amorphous HfO2 with 6.7 OH per nm², reaction [C6H6N]* + LaCp3 → C5H5* + [C6H6N]La(C5H5)2 (LaCp3 = tris(cyclopentadienyl)lanthanum) at a full inhibitor layer of aniline (bound by aniline + OH* → C6H6N* + H2O; 4.2 per nm²), 1.19 nm² cell by rev-vdW-DF2//r²SCAN+rVV10 (remark: not checked against measurements; from a constrained structure, not a true saddle; one patch of a glass that a learned potential made; the constraint may raise the top) → TS energy relative to separated reactants 1.53 eV, activation energy from the adsorbed state 2.29 eV
bare TiN(100), reaction [C2F3O2]* + Mo(CO)6 → [C2F3O2]Mo(CO)5* + CO at a full inhibitor layer of CF3COOH (bound by CF3COOH → C2O2F3* + ½ H2; 5.6 per nm²), 1.78 nm² cell by r²SCAN+rVV10 (remark: not checked against measurements; from a constrained structure, not a true saddle) → TS energy relative to separated reactants 6.44 eV, activation energy from the adsorbed state 6.79 eV
Si₀.₅Ge₀.₅(100) with Si–Ge dimers each carrying OH on the Si and H on the Ge, the OH alternating sides along the row, reaction O-H* + Ru(tmm)(CO)3 → O-Ru(CO)3(tmm·H)* (Ru(tmm)(CO)3 = tricarbonyl(trimethylenemethane)ruthenium) at a full inhibitor layer of (dimethylamino)trimethylsilane (bound by SiMe3(NMe2) + H* → SiC3H9* + C2H7N; 3.3 per nm²), less one molecule per cell,, 1.22 nm² periodic slab model by r²SCAN+rVV10 (remark: not checked against measurements; one random arrangement of the alloy) → TS energy relative to separated reactants 0.91 eV, activation energy from the adsorbed state 1.48 eV, TS energy on the inhibited surface relative to that on the uninhibited surface, each at its best site 0.53 eV, ΔE_rxn (separated reactants → adsorbed products) -0.09 eV
a-Al₂O₃ with a surface OH coverage of 7.2 per nm², reaction [C5H7O2]* + Hf(NMe2)4 → NMe2* + [C5H7O2]Hf(NMe2)3* (Hf(NMe2)4 = tetrakis(dimethylamido)hafnium) at a full inhibitor layer of acetylacetone (enol) (bound by Hacac + OH* → C5H7O2* + H2O; 3.6 per nm²), 1.11 nm² periodic slab model by rev-vdW-DF2//r²SCAN+rVV10 (remark: not checked against measurements; from a constrained structure, not a true saddle; one patch of a glass that a learned potential made; the slab has a lower form; the top may be a constrained point on the way into the layer) → TS energy relative to separated reactants 1.73 eV
rutile SnO₂(110) bearing 4.7 on-top (terminal) OH and 4.7 bridging OH per square nanometre, reaction O-H* + MoCl5 → O-MoCl4* + HCl, 1.29 nm² periodic slab model by r²SCAN+rVV10 (remark: this method missed its lab check on barriers; other bonds change too; sensitive to the slab's thickness; the saddle may be that of another motion) → TS energy relative to separated reactants -1.19 eV
clean NiAl(110), reaction HfCp(NMe2)3 → C11H22HfN3* + H* (by C-H scission; HfCp(NMe2)3 = (cyclopentadienyl)tris(dimethylamido)hafnium), 0.92 nm² periodic slab model by optB88-vdW//r²SCAN+rVV10 (remark: r2SCAN+rVV10 missed its lab check on barriers) → TS energy relative to separated reactants -0.07 eV
bare Cu(111) surface, reaction SiH(NMe2)3 → Si(NMe2)3* + H* (SiH(NMe2)3 = tris(dimethylamino)silane) at a full inhibitor layer of butanethiol (bound by BuSH → C4H9S* + ½ H2; 6.1 per nm²), less one molecule per cell,, 1.48 nm² periodic slab model by r²SCAN+rVV10 (remark: not checked against measurements; a surface atom is drawn up, over an unknown barrier; from a constrained structure, not a true saddle) → TS energy relative to separated reactants 2.87 eV, activation energy from the adsorbed state 3.37 eV, TS energy on the inhibited surface relative to that on the uninhibited surface, each at its best site 3.86 eV
bare Rh(111) surface, reaction Hf(NMe2)4 → Hf(NMe2)3* + NMe2* (Hf(NMe2)4 = tetrakis(dimethylamido)hafnium) at a full inhibitor layer of (dimethylamino)trimethylsilane (bound by SiMe3(NMe2) → SiC5H14N* + ½ H2; 2.0 per nm²), 0.99 nm² periodic slab model by rev-vdW-DF2//r²SCAN+rVV10 (remark: not checked against measurements; a surface atom is drawn up, over an unknown barrier; from a constrained structure, not a true saddle; its electronic state is in doubt; r2SCAN+rVV10's magnetism here may be an artefact) → TS energy relative to separated reactants 3.17 eV, activation energy from the adsorbed state 4.04 eV, TS energy on the inhibited surface relative to that on the uninhibited surface, each at its best site 5.67 eV
amorphous WO₃ with 4.1 × 10¹⁴ OH/cm² (model of W native oxide), reaction C5H13O3Si* + H2 → C5H14O3Si + H* at a full inhibitor layer of trimethoxy(propyl)silane (bound by Si(nPr)(OMe)3 + H* → SiC5H13O2* + CH4O; 2.0 per nm²), 1.46 nm² periodic slab model by r²SCAN+rVV10 (remark: this method missed its lab check on layers' densities and losses; one patch of a glass that a learned potential made; the reference surface relaxed to a lower form) → TS energy relative to separated reactants 2.03 eV, ΔE_rxn (separated reactants → adsorbed products) 1.41 eV, reaction energy including product desorption, relative to the separated reactants 2.27 eV, energy required to desorb the gaseous product 0.86 eV
bare Ru(0001) surface, reaction Ru(acac)3 → Ru(acac)2* + acac* (Ru(acac)3 = tris(acetylacetonato)ruthenium) at a full inhibitor layer of bis(dimethylamino)dimethylsilane (bound by SiMe2(NMe2)2 → SiC6H17N2* + ½ H2; 1.9 per nm²), 1.57 nm² periodic slab model by optB88-vdW//r²SCAN+rVV10 (remark: not checked against measurements; a structure isn't fully relaxed; a surface atom is drawn up, over an unknown barrier; from a constrained structure, not a true saddle) → TS energy relative to separated reactants 4.13 eV, activation energy from the adsorbed state 5.55 eV, TS energy on the inhibited surface relative to that on the uninhibited surface, each at its best site 7.04 eV
a-SiO₂ with a surface OH coverage of 4.1 per nm², reaction O-H* + Al(iBu)3 → O-Al(iBu)2* + isobutane (Al(iBu)3 = triisobutylaluminium) at a full inhibitor layer of (dimethylamino)trimethylsilane (bound by SiMe3(NMe2) + H* → SiC3H9* + C2H7N; 2.8 per nm²), less one molecule per cell,, 1.45 nm² periodic slab model by HSE06-D3(BJ)//r²SCAN+rVV10 (remark: not checked against measurements; one patch of a glass that a learned potential made; the slab has a lower form) → TS energy relative to separated reactants -0.40 eV, activation energy from the adsorbed state 0.71 eV, TS energy on the inhibited surface relative to that on the uninhibited surface, each at its best site 0.71 eV, ΔE_rxn (separated reactants → adsorbed products) -2.78 eV, reaction energy including product desorption, relative to the separated reactants -2.37 eV
bare C54-TiSi2(001), reaction Hf(NMe2)4 → Hf(NMe2)3* + NMe2* (Hf(NMe2)4 = tetrakis(dimethylamido)hafnium) at a full inhibitor layer of butylphosphonic acid (bound by BuPO3H2 → PC4H10O3* + H*; 3.8 per nm²), 1.57 nm² cell by r²SCAN+rVV10 (remark: not checked against measurements; from a constrained structure, not a true saddle; the slab has a lower form; the top may be a constrained point on the way into the layer) → TS energy relative to separated reactants 1.10 eV, activation energy from the adsorbed state 1.95 eV, TS energy on the inhibited surface relative to that on the uninhibited surface, each at its best site 3.92 eV
bare Mo(110) surface, reaction [C6H12BO2]* + MoCl5 → Cl* + [C6H12BO2]MoCl4* at a full inhibitor layer of pinacolborane (bound by HBpin → BC6H12O2* + ½ H2; 2.6 per nm²), 1.54 nm² periodic slab model by rev-vdW-DF2//r²SCAN+rVV10 (remark: not checked against measurements; the top is only an upper limit; the top may be a constrained point on the way into the layer) → TS energy relative to separated reactants -0.46 eV
bare cubic TaN(100), distorted, reaction MoO2Cl2 → MoO2Cl* + Cl* at a full inhibitor layer of aniline (bound by aniline → C6H6N* + ½ H2; 3.9 per nm²), 1.54 nm² cell by rev-vdW-DF2//r²SCAN+rVV10 (remark: not checked against measurements; a surface atom is drawn up, over an unknown barrier; from a constrained structure, not a true saddle; its electronic state is in doubt; the ideal slab's distortion is peculiar to this cell; the top may be a constrained point on the way into the layer) → TS energy relative to separated reactants -0.31 eV, TS energy on the inhibited surface relative to that on the uninhibited surface, each at its best site 4.60 eV
a-TiO₂ with a surface OH coverage of 4.1 per nm², reaction O-H* + TiCl4 → O-TiCl3* + HCl at a full inhibitor layer of (dimethylamino)trimethylsilane (bound by SiMe3(NMe2) + H* → SiC3H9* + C2H7N; 3.4 per nm²), less one molecule per cell,, 1.46 nm² periodic slab model by ωB97M-V//r²SCAN+rVV10 (remark: not checked against measurements; one patch of a glass that a learned potential made) → TS energy relative to separated reactants -0.19 eV, activation energy from the adsorbed state 0.97 eV, TS energy on the inhibited surface relative to that on the uninhibited surface, each at its best site 0.79 eV, ΔE_rxn (separated reactants → adsorbed products) -0.92 eV, reaction energy including product desorption, relative to the separated reactants -0.63 eV
amorphous MoO3 with 4.1 OH per nm² (a model of molybdenum's native oxide), carrying the product of O-H* + MoCl5 → O-MoCl4* + HCl (with that O pulled off the surface), reaction MoOCl4* + H2 → MoHOCl3* + HCl, 1.46 nm² cell by optB88-vdW//r²SCAN+rVV10 (remark: not checked against measurements; an approximate top, which may be no true saddle; one patch of a glass that a learned potential made; the precursor's own reaction is doubtful) → TS energy relative to separated reactants 1.31 eV
Si(100)-(2×1), with one NH2 and one H on each dimer, and every NH2 on the same side of the row, reaction Si-H* + Hf(MeCp)2Me(OMe) → Si-Hf(MeCp)2(OMe)* + CH4 (Hf(MeCp)2Me(OMe) = methoxo(methyl)bis(methylcyclopentadienyl)hafnium), 1.18 nm² cell by rev-vdW-DF2//r²SCAN+rVV10 (remark: r2SCAN+rVV10 missed its lab check on barriers) → TS energy relative to separated reactants 0.75 eV
bare tetragonal W₂N(001), β-Mo₂N-type, reaction MoO2Cl2 → MoO2Cl* + Cl* at a full inhibitor layer of (dimethylamino)trimethylsilane (bound by SiMe3(NMe2) → SiC5H14N* + ½ H2; 2.0 per nm²), 1.46 nm² periodic slab model by r²SCAN+rVV10 (remark: not checked against measurements; from a constrained structure, not a true saddle; its electronic state is in doubt; the slab has a lower form) → TS energy relative to separated reactants -5.04 eV, activation energy from the adsorbed state 1.24 eV, TS energy on the inhibited surface relative to that on the uninhibited surface, each at its best site 1.45 eV
bare W(110), reaction Mo(NtBu)2(NMe2)2 → Mo(NtBu)(NMe2)2* + NtBu* (Mo(NtBu)2(NMe2)2 = bis(tert-butylimido)bis(dimethylamido)molybdenum) at a full inhibitor layer of aniline (bound by aniline → C6H6N* + ½ H2; 2.7 per nm²), 1.48 nm² cell by optB88-vdW//r²SCAN+rVV10 (remark: not checked against measurements; from a constrained structure, not a true saddle) → TS energy relative to separated reactants 3.79 eV, activation energy from the adsorbed state 5.07 eV, TS energy on the inhibited surface relative to that on the uninhibited surface, each at its best site 8.29 eV
bare Ir(111) surface, reaction [C4H9S]* + MoO2Cl2 → Cl* + [C4H9S]MoO2Cl at a full inhibitor layer of butanethiol (bound by BuSH → C4H9S* + ½ H2; 5.7 per nm²), 1.59 nm² periodic slab model by optB88-vdW//r²SCAN+rVV10 (remark: not checked against measurements; from a constrained structure, not a true saddle; the top may be a constrained point on the way into the layer) → TS energy relative to separated reactants 1.84 eV
bare Pt(111) surface, reaction Ru(tmm)(CO)3 → C7H5O3Ru* + H* (by C-H scission; Ru(tmm)(CO)3 = tricarbonyl(trimethylenemethane)ruthenium) at a full inhibitor layer of butylphosphonic acid (bound by BuPO3H2 → PC4H10O3* + ½ H2; 4.8 per nm²), 1.67 nm² periodic slab model by r²SCAN+rVV10 (remark: not checked against measurements; from a constrained structure, not a true saddle) → TS energy relative to separated reactants 4.87 eV, activation energy from the adsorbed state 5.24 eV, TS energy on the inhibited surface relative to that on the uninhibited surface, each at its best site 7.90 eV